Relaxed structures from a DFT study of interstitial Cu at the Al core of the 30° Shockley partial in AlSb (F-43m)

They can include metastable forms and reference structures, such as a clean host or a free molecule. Learned potentials proposed many of the starting structures, and made any amorphous part.

The defect in the perfect supercell (Al288CuSb288, charge -1), relaxed in r2SCAN:
577
Lattice="22.7057 -21.4071 0 22.7057 21.4071 0 0 0 17.4789" pbc="T T T"
Al 22.7 -21.405 -0.002
Sb 22.701 -18.729 0
Al 25.222 -17.839 0
Sb 17.652 -15.164 0
Sb 25.22 -15.164 0
Al 20.175 -14.272 0
Al 27.743 -14.272 0
Sb 12.607 -11.595 0
Sb 20.174 -11.596 0
Sb 27.74 -11.598 0.001
Al 15.13 -10.703 0
Al 22.698 -10.705 0
Sb 15.13 -8.027 0
Sb 22.696 -8.029 0
Sb 30.25 -8.03 0.007
Al 10.085 -7.135 -0.001
Al 17.653 -7.135 0
Al 25.219 -7.139 0
Sb 10.087 -4.459 0
Sb 17.654 -4.459 0
Sb 25.224 -4.462 0
Sb 32.793 -4.48 0.002
Sb 40.378 -4.441 0.023
Al 5.039 -3.568 -0.001
Al 12.609 -3.566 0
Al 20.178 -3.568 0
Al 35.316 -3.578 0
Sb 5.041 -0.892 0
Sb 12.609 -0.89 0
Sb 20.178 -0.892 0
Sb 27.748 -0.896 -0.001
Sb 35.316 -0.897 0.001
Al 7.562 0.001 0
Al 15.132 0.003 0
Al 22.702 -0.002 -0.001
Al 30.274 -0.006 -0.001
Sb 7.563 2.676 0
Sb 15.132 2.678 0
Sb 22.701 2.674 0
Sb 30.27 2.672 -0.001
Sb 37.835 2.677 0.001
Al 10.085 3.571 0
Al 17.655 3.571 0
Al 25.224 3.566 -0.001
Al 32.793 3.564 -0.001
Al 40.358 3.567 -0.001
Sb 10.084 6.244 -0.002
Sb 17.654 6.244 0
Sb 25.223 6.242 -0.001
Sb 32.791 6.242 -0.001
Al 20.178 7.133 0.004
Al 27.746 7.134 -0.001
Al 35.313 7.135 0
Sb 20.18 9.805 0.009
Sb 27.746 9.81 -0.001
Al 22.699 10.704 0.002
Al 30.268 10.703 0
Sb 22.709 13.379 0.009
Sb 30.27 13.379 -0.001
Al 25.227 14.271 0.004
Sb 25.224 16.947 -0.002
Al 20.19 17.848 0.011
Al 21.436 -17.84 2.185
Sb 21.436 -15.164 2.185
Sb 29.008 -15.162 2.184
Al 16.391 -14.272 2.185
Al 23.959 -14.273 2.185
Sb 16.391 -11.595 2.185
Sb 23.957 -11.597 2.186
Sb 31.534 -11.591 2.181
Al 18.914 -10.704 2.185
Al 26.481 -10.705 2.185
Al 34.061 -10.694 2.175
Sb 11.347 -8.027 2.184
Sb 18.913 -8.028 2.185
Sb 26.473 -8.03 2.189
Sb 34.044 -8.02 2.172
Al 13.869 -7.134 2.184
Al 21.436 -7.136 2.185
Al 28.997 -7.141 2.187
Al 36.574 -7.134 2.178
Sb 6.303 -4.46 2.184
Sb 13.871 -4.459 2.184
Sb 21.439 -4.461 2.185
Sb 29.006 -4.464 2.186
Sb 36.585 -4.458 2.185
Al 8.825 -3.566 2.184
Al 16.393 -3.566 2.184
Al 23.964 -3.571 2.184
Al 31.534 -3.578 2.177
Al 39.108 -3.558 2.196
Sb 1.256 -0.894 2.184
Sb 8.825 -0.891 2.185
Sb 16.393 -0.891 2.185
Sb 23.963 -0.895 2.184
Sb 31.532 -0.899 2.184
Sb 39.094 -0.883 2.185
Al 3.777 0 2.185
Al 11.348 0.003 2.185
Al 18.917 0.001 2.185
Al 26.487 -0.004 2.184
Al 34.056 -0.004 2.182
Al 41.619 -0.003 2.183
Sb 3.779 2.676 2.185
Sb 11.348 2.678 2.185
Sb 18.916 2.675 2.185
Sb 26.486 2.673 2.184
Sb 34.052 2.674 2.186
Sb 41.62 2.675 2.185
Al 6.301 3.57 2.184
Al 13.871 3.574 2.184
Al 21.441 3.565 2.186
Al 29.009 3.564 2.184
Al 36.574 3.568 2.185
Sb 13.87 6.248 2.182
Sb 21.441 6.239 2.187
Sb 29.008 6.241 2.184
Sb 36.574 6.245 2.185
Al 8.826 7.142 2.183
Al 16.394 7.141 2.186
Al 23.962 7.134 2.185
Al 31.53 7.134 2.184
Sb 16.394 9.813 2.181
Sb 23.964 9.81 2.186
Sb 31.53 9.811 2.184
Al 18.916 10.708 2.19
Al 26.485 10.702 2.185
Al 34.052 10.704 2.184
Sb 18.917 13.379 2.181
Sb 26.491 13.378 2.187
Al 21.435 14.264 2.191
Al 29.01 14.271 2.186
Sb 21.449 16.941 2.189
Al 23.966 17.836 2.187
Sb 22.699 -18.733 4.369
Al 25.221 -17.84 4.369
Sb 17.652 -15.164 4.37
Sb 25.222 -15.164 4.37
Al 20.174 -14.273 4.37
Al 27.746 -14.271 4.369
Sb 12.607 -11.594 4.369
Sb 20.174 -11.596 4.37
Sb 27.746 -11.595 4.369
Al 15.13 -10.703 4.369
Al 22.697 -10.705 4.37
Al 30.272 -10.703 4.366
Sb 15.129 -8.027 4.369
Sb 22.693 -8.029 4.371
Sb 30.266 -8.027 4.369
Al 10.088 -7.134 4.37
Al 17.652 -7.135 4.369
Al 25.216 -7.138 4.372
Al 32.794 -7.141 4.362
Sb 10.088 -4.459 4.369
Sb 17.654 -4.459 4.369
Sb 25.222 -4.462 4.37
Sb 32.792 -4.463 4.367
Sb 40.363 -4.467 4.375
Al 5.044 -3.568 4.371
Al 12.61 -3.565 4.369
Al 20.177 -3.568 4.369
Al 27.747 -3.572 4.37
Al 35.318 -3.573 4.366
Sb 5.041 -0.892 4.37
Sb 12.61 -0.89 4.37
Sb 20.178 -0.893 4.369
Sb 27.747 -0.895 4.37
Sb 35.313 -0.895 4.369
Sb 42.882 -0.895 4.368
Al 7.563 0.002 4.37
Al 15.132 0.003 4.37
Al 22.702 -0.003 4.369
Al 30.272 -0.005 4.368
Al 37.835 0.001 4.37
Sb 7.564 2.678 4.37
Sb 15.132 2.678 4.369
Sb 22.702 2.672 4.37
Sb 30.269 2.672 4.369
Sb 37.834 2.678 4.371
Al 10.087 3.573 4.369
Al 17.656 3.569 4.37
Al 25.225 3.565 4.369
Al 32.791 3.566 4.369
Al 40.358 3.566 4.369
Sb 10.087 6.247 4.369
Sb 17.655 6.243 4.37
Sb 25.225 6.241 4.37
Sb 32.791 6.243 4.37
Al 12.611 7.142 4.368
Al 20.179 7.134 4.371
Al 27.747 7.133 4.369
Al 35.312 7.137 4.369
Sb 12.609 9.816 4.366
Sb 20.179 9.807 4.37
Sb 27.748 9.809 4.37
Al 15.133 10.707 4.366
Al 22.7 10.702 4.371
Al 30.269 10.703 4.369
Sb 15.131 13.382 4.366
Sb 22.706 13.377 4.372
Sb 30.273 13.379 4.37
Al 17.659 14.262 4.366
Al 25.226 14.269 4.372
Sb 25.23 16.946 4.372
Al 20.177 17.834 4.369
Al 22.698 21.404 4.369
Al 21.436 -17.842 6.554
Sb 21.437 -15.165 6.554
Sb 29.008 -15.162 6.554
Al 16.39 -14.272 6.554
Al 23.96 -14.272 6.554
Sb 16.39 -11.595 6.554
Sb 23.96 -11.596 6.554
Sb 31.531 -11.593 6.554
Al 18.912 -10.704 6.554
Al 26.485 -10.704 6.554
Al 34.057 -10.7 6.555
Sb 11.348 -8.027 6.554
Sb 18.91 -8.028 6.554
Sb 26.481 -8.028 6.554
Sb 34.052 -8.025 6.554
Al 13.87 -7.134 6.554
Al 21.433 -7.136 6.554
Al 29.007 -7.139 6.554
Al 36.581 -7.141 6.554
Sb 6.307 -4.46 6.554
Sb 13.871 -4.458 6.554
Sb 21.437 -4.46 6.554
Sb 29.009 -4.462 6.554
Sb 36.575 -4.463 6.554
Al 8.828 -3.566 6.554
Al 16.393 -3.566 6.554
Al 23.961 -3.57 6.554
Al 31.536 -3.574 6.554
Al 39.099 -3.575 6.554
Sb 1.256 -0.893 6.554
Sb 8.826 -0.89 6.554
Sb 16.393 -0.891 6.554
Sb 23.963 -0.895 6.554
Sb 31.53 -0.896 6.554
Sb 39.096 -0.895 6.554
Al 3.778 0 6.554
Al 11.348 0.004 6.554
Al 18.917 0 6.554
Al 26.487 -0.003 6.554
Al 34.054 -0.004 6.554
Al 41.619 -0.005 6.554
Sb 3.779 2.676 6.554
Sb 11.348 2.679 6.554
Sb 18.917 2.674 6.554
Sb 26.485 2.673 6.554
Sb 34.052 2.674 6.554
Sb 41.62 2.673 6.554
Al 6.301 3.57 6.554
Al 13.871 3.573 6.554
Al 21.441 3.565 6.555
Al 29.009 3.564 6.554
Al 36.573 3.57 6.554
Sb 13.871 6.247 6.554
Sb 21.441 6.239 6.555
Sb 29.008 6.241 6.554
Sb 36.573 6.246 6.554
Al 8.826 7.14 6.554
Al 16.395 7.14 6.554
Al 23.963 7.133 6.555
Al 31.53 7.135 6.554
Sb 16.393 9.814 6.554
Sb 23.964 9.809 6.554
Sb 31.53 9.811 6.554
Al 18.918 10.703 6.554
Al 26.486 10.702 6.554
Al 34.052 10.705 6.554
Sb 18.916 13.378 6.555
Sb 26.491 13.378 6.554
Al 21.439 14.267 6.554
Al 29.011 14.271 6.554
Sb 21.442 16.945 6.554
Al 23.963 17.837 6.554
Sb 22.699 -18.733 8.739
Al 25.221 -17.84 8.739
Sb 17.652 -15.164 8.739
Sb 25.222 -15.164 8.739
Al 20.174 -14.273 8.739
Al 27.746 -14.27 8.74
Sb 12.607 -11.594 8.74
Sb 20.174 -11.596 8.739
Sb 27.746 -11.595 8.74
Al 15.13 -10.703 8.739
Al 22.697 -10.705 8.738
Al 30.272 -10.703 8.742
Sb 15.13 -8.027 8.74
Sb 22.693 -8.029 8.738
Sb 30.266 -8.027 8.739
Al 10.088 -7.134 8.739
Al 17.652 -7.135 8.74
Al 25.216 -7.138 8.737
Al 32.794 -7.141 8.747
Sb 10.088 -4.458 8.74
Sb 17.654 -4.459 8.74
Sb 25.222 -4.462 8.738
Sb 32.793 -4.463 8.741
Sb 40.363 -4.467 8.733
Al 5.044 -3.568 8.738
Al 12.61 -3.565 8.74
Al 20.177 -3.568 8.74
Al 27.747 -3.572 8.739
Al 35.318 -3.573 8.743
Sb 5.041 -0.892 8.739
Sb 12.61 -0.89 8.739
Sb 20.178 -0.893 8.74
Sb 27.747 -0.895 8.739
Sb 35.313 -0.894 8.739
Sb 42.882 -0.895 8.74
Al 7.563 0.002 8.739
Al 15.132 0.003 8.739
Al 22.702 -0.003 8.74
Al 30.272 -0.005 8.741
Al 37.835 0.001 8.738
Sb 7.564 2.678 8.739
Sb 15.132 2.678 8.74
Sb 22.702 2.672 8.739
Sb 30.269 2.672 8.74
Sb 37.834 2.678 8.737
Al 10.087 3.573 8.74
Al 17.656 3.569 8.739
Al 25.225 3.565 8.74
Al 32.791 3.566 8.739
Al 40.358 3.566 8.739
Sb 10.087 6.247 8.74
Sb 17.655 6.243 8.739
Sb 25.225 6.241 8.74
Sb 32.79 6.243 8.739
Al 12.611 7.142 8.741
Al 20.179 7.134 8.738
Al 27.747 7.133 8.739
Al 35.312 7.137 8.739
Sb 12.609 9.816 8.743
Sb 20.179 9.808 8.739
Sb 27.748 9.809 8.739
Al 15.133 10.707 8.743
Al 22.7 10.702 8.738
Al 30.269 10.703 8.739
Sb 15.131 13.382 8.743
Sb 22.706 13.377 8.737
Sb 30.273 13.379 8.739
Al 17.659 14.262 8.744
Al 25.226 14.269 8.737
Sb 25.23 16.946 8.737
Al 20.178 17.834 8.74
Al 22.698 21.404 8.74
Al 21.436 -17.84 10.924
Sb 21.436 -15.164 10.923
Sb 29.008 -15.162 10.924
Al 16.391 -14.272 10.924
Al 23.959 -14.273 10.924
Sb 16.391 -11.595 10.924
Sb 23.957 -11.597 10.923
Sb 31.534 -11.591 10.928
Al 18.914 -10.704 10.924
Al 26.481 -10.705 10.923
Al 34.061 -10.694 10.934
Sb 11.347 -8.027 10.925
Sb 18.913 -8.028 10.924
Sb 26.473 -8.03 10.92
Sb 34.044 -8.019 10.937
Al 13.869 -7.134 10.925
Al 21.436 -7.136 10.924
Al 28.997 -7.141 10.922
Al 36.574 -7.134 10.93
Sb 6.304 -4.46 10.925
Sb 13.871 -4.459 10.925
Sb 21.439 -4.461 10.924
Sb 29.006 -4.464 10.923
Sb 36.586 -4.458 10.924
Al 8.825 -3.566 10.924
Al 16.393 -3.566 10.925
Al 23.964 -3.571 10.925
Al 31.534 -3.578 10.931
Al 39.108 -3.557 10.911
Sb 1.256 -0.894 10.925
Sb 8.825 -0.891 10.924
Sb 16.393 -0.891 10.924
Sb 23.963 -0.895 10.925
Sb 31.532 -0.899 10.924
Sb 39.094 -0.883 10.923
Al 3.777 0 10.924
Al 11.348 0.003 10.924
Al 18.917 0.001 10.924
Al 26.488 -0.004 10.925
Al 34.056 -0.003 10.927
Al 41.62 -0.002 10.926
Sb 3.779 2.676 10.924
Sb 11.348 2.678 10.924
Sb 18.916 2.676 10.924
Sb 26.486 2.673 10.925
Sb 34.052 2.675 10.923
Sb 41.62 2.675 10.924
Al 6.301 3.57 10.924
Al 13.871 3.574 10.925
Al 21.441 3.565 10.923
Al 29.009 3.564 10.925
Al 36.574 3.568 10.924
Sb 13.87 6.248 10.927
Sb 21.441 6.239 10.922
Sb 29.008 6.241 10.925
Sb 36.574 6.245 10.923
Al 8.826 7.142 10.926
Al 16.394 7.141 10.923
Al 23.962 7.135 10.924
Al 31.53 7.134 10.925
Sb 16.394 9.813 10.927
Sb 23.964 9.81 10.923
Sb 31.53 9.811 10.925
Al 18.916 10.709 10.919
Al 26.485 10.702 10.923
Al 34.052 10.704 10.925
Sb 18.916 13.38 10.93
Sb 26.49 13.378 10.921
Al 21.434 14.264 10.918
Al 29.01 14.271 10.923
Sb 21.45 16.941 10.919
Al 23.966 17.836 10.921
Al 22.701 -21.404 13.11
Sb 22.701 -18.728 13.109
Al 25.222 -17.839 13.109
Sb 17.652 -15.163 13.108
Sb 25.22 -15.164 13.108
Al 20.175 -14.272 13.109
Al 27.743 -14.272 13.109
Sb 12.607 -11.595 13.109
Sb 20.174 -11.596 13.109
Sb 27.74 -11.598 13.107
Al 15.13 -10.703 13.109
Al 22.698 -10.705 13.109
Al 30.263 -10.703 13.112
Sb 15.13 -8.027 13.109
Sb 22.696 -8.029 13.108
Sb 30.25 -8.03 13.101
Al 32.783 -7.165 13.149
Al 10.085 -7.135 13.109
Al 17.653 -7.135 13.109
Al 25.22 -7.139 13.109
Sb 10.087 -4.459 13.109
Sb 17.654 -4.459 13.109
Sb 25.224 -4.462 13.109
Sb 32.793 -4.48 13.107
Sb 40.379 -4.438 13.084
Al 5.039 -3.568 13.109
Al 12.609 -3.566 13.109
Al 20.178 -3.568 13.109
Al 27.751 -3.574 13.111
Al 35.316 -3.578 13.109
Sb 5.04 -0.893 13.108
Sb 12.609 -0.89 13.109
Sb 20.178 -0.892 13.109
Sb 27.748 -0.896 13.109
Sb 35.316 -0.897 13.108
Sb 42.886 -0.883 13.112
Al 7.562 0.001 13.109
Al 15.132 0.003 13.109
Al 22.702 -0.002 13.11
Al 30.274 -0.006 13.11
Al 37.837 0 13.117
Sb 7.563 2.675 13.109
Sb 15.132 2.678 13.109
Sb 22.701 2.674 13.109
Sb 30.27 2.672 13.109
Sb 37.835 2.677 13.107
Al 10.085 3.571 13.109
Al 17.655 3.571 13.109
Al 25.224 3.566 13.109
Al 32.793 3.564 13.11
Al 40.358 3.567 13.109
Sb 10.084 6.243 13.11
Sb 17.654 6.244 13.109
Sb 25.223 6.242 13.11
Sb 32.791 6.242 13.109
Al 12.605 7.147 13.111
Al 20.178 7.133 13.105
Al 27.746 7.134 13.109
Al 35.313 7.135 13.109
Sb 12.602 9.816 13.125
Sb 20.18 9.805 13.1
Sb 27.746 9.81 13.109
Al 15.13 10.707 13.115
Al 22.699 10.704 13.107
Al 30.268 10.703 13.109
Sb 15.047 13.368 13.14
Sb 22.709 13.379 13.1
Sb 30.27 13.379 13.109
Al 17.615 14.268 13.129
Al 25.227 14.271 13.105
Sb 25.224 16.947 13.11
Al 20.191 17.85 13.096
Al 21.437 -17.838 15.294
Sb 21.437 -15.162 15.294
Sb 28.999 -15.171 15.294
Al 16.391 -14.272 15.294
Al 23.96 -14.271 15.294
Sb 16.391 -11.596 15.294
Sb 23.959 -11.596 15.294
Sb 31.516 -11.609 15.294
Al 18.914 -10.704 15.294
Al 26.482 -10.705 15.294
Al 34.021 -10.667 15.294
Sb 11.347 -8.027 15.294
Sb 18.913 -8.028 15.294
Sb 26.478 -8.029 15.294
Sb 34.063 -8.025 15.294
Cu 36.427 -7.189 15.293
Al 13.869 -7.134 15.294
Al 21.436 -7.137 15.294
Al 29.004 -7.144 15.294
Sb 6.303 -4.46 15.294
Sb 13.87 -4.459 15.294
Sb 21.439 -4.461 15.294
Sb 29.014 -4.465 15.294
Sb 36.51 -4.522 15.294
Al 8.824 -3.566 15.294
Al 16.393 -3.566 15.294
Al 23.963 -3.571 15.294
Al 31.545 -3.579 15.294
Al 39.071 -3.601 15.293
Sb 1.255 -0.896 15.294
Sb 8.825 -0.891 15.294
Sb 16.393 -0.891 15.294
Sb 23.963 -0.895 15.294
Sb 31.533 -0.9 15.294
Sb 39.099 -0.896 15.294
Al 3.776 -0.004 15.294
Al 11.347 0.004 15.294
Al 18.917 0.001 15.294
Al 26.488 -0.004 15.294
Al 34.057 -0.008 15.294
Al 41.612 0.003 15.294
Sb 3.775 2.671 15.294
Sb 11.348 2.678 15.294
Sb 18.916 2.676 15.294
Sb 26.486 2.673 15.294
Sb 34.054 2.671 15.294
Sb 41.622 2.679 15.294
Al 6.297 3.563 15.294
Al 13.871 3.575 15.294
Al 21.44 3.568 15.294
Al 29.009 3.564 15.294
Al 36.576 3.566 15.294
Sb 13.87 6.248 15.294
Sb 21.438 6.243 15.294
Sb 29.008 6.241 15.294
Sb 36.574 6.244 15.294
Al 8.814 7.131 15.294
Al 16.393 7.143 15.294
Al 23.96 7.136 15.294
Al 31.53 7.134 15.294
Sb 16.403 9.815 15.293
Sb 23.961 9.811 15.294
Sb 31.53 9.811 15.294
Al 18.935 10.691 15.294
Al 26.483 10.703 15.294
Al 34.052 10.704 15.294
Sb 18.949 13.358 15.295
Sb 26.485 13.379 15.294
Al 21.459 14.261 15.294
Al 29.006 14.271 15.294
Al 15.959 15.007 15.293
Sb 21.433 16.943 15.293
Al 23.953 17.834 15.294
Al 32.783 -7.165 17.44
Sb 15.048 13.368 17.447
Al 30.263 -10.704 17.475
Al 27.751 -3.574 17.476
Sb 42.886 -0.884 17.475
Al 37.837 0 17.471
Al 12.606 7.147 17.477
Sb 12.602 9.817 17.463
Al 15.13 10.706 17.472
Al 17.617 14.265 17.463
